DFT results

We ran PBEsol on HSE06 bands+SOC on TiSi₂C₃ [#156] and found that its longitudinal electron mobility (parallel to stress, 300 K) is 1.516 cm²/(V s), its μp at 300 K (isotropic average) is 97.02 cm²/(V s), its hole drift mobility μp (⊥ c, T = 300 K) is 126.8 cm²/(V s), its hole drift mobility μp (∥ c, T = 300 K) is 37.37 cm²/(V s), its hole mobility parallel to the applied stress at 300 K is 37.37 cm²/(V s) and its average μh normal to the stress axis at 300 K is 126.8 cm²/(V s).